First-principles data

compound, space group, case, theory, remark, ionization potential [eV]
Sn2SSe3, Cm, "sheet, 1 layer", HLE16, doubtful, 7.6